Within LDA, InGa2P3 [Cmc21, #36] (remark: doubtful: it includes the strain energy of another functional's geometry) is found to have a heat of formation of -0.33 eV per atom.